Measurements on CaTiO3 (Pnma) find a band gap of 3.5 eV (powder). CaTiO3 [Amm2] was studied in GW (G0W0 from PBE), where its calculated band gap E_g equals 3.99 eV.
GeSi2N4 [#160] (uniaxial ε_[1-100] = +2.4%, ε_⊥ = 0) was studied in HSE06@PBE, where its calculated band gap E_g equals 3.51 eV.